Calculated properties

the formation of CH3O* and H* from CH3OH* on the Rh(211) slab with Cp preadsorbed at a surface density of 1.7 nm⁻² (1.78 nm² cell) was studied in rev-vdW-DF2 (remark: this method missed its lab check on clean surfaces' barriers; the search may have missed a lower arrangement of the layer; the clean surface's cell may differ in width), where its ΔE_TS relative to the clean surface (gas-phase reference for both) equals 0.16 eV. the reaction CH3OH* → CH3* + OH* on Ru(10-15) precovered with 1.2 dmbd per nm² (1.69 nm² cell, dmbd: 2,3-dimethylbutadiene) was studied in optB88-vdW//rev-vdW-DF2 (remark: the same calculation in rev-vdW-DF2 missed its lab check on clean surfaces' barriers; the clean surface was searched harder than the layer; the clean surface's cell may differ in width), where its ΔE_TS relative to the clean surface (gas-phase reference for both) equals 0.15 eV. the reaction Ir(MeCp)(cod)* → Ir(cyclo[CCH2CH2CHCHCH2CH2CH])(MeCp)* + H* on Ir(211) precovered with 7.7 O per nm² (1.82 nm² cell, cod: 1,5-cyclooctadiene) was studied in rev-vdW-DF2 (remark: this method missed its lab check on clean surfaces' barriers; it binds differently on the clean surface), where its ΔE_TS relative to the clean surface (gas-phase reference for both) equals 3.66 eV. Within RPBE//rev-vdW-DF2, the reaction Ru(EtCp)2* → Ru(cyclo[C(CHCH3)CHCHCHCH])(EtCp)* + H* on Al-terminated RuAl(100) precovered with 13.6 H per nm² (1.61 nm² cell) (remark: it binds differently on the clean surface) is found to have a ΔE_TS relative to the clean surface (gas-phase reference for both) of -0.47 eV.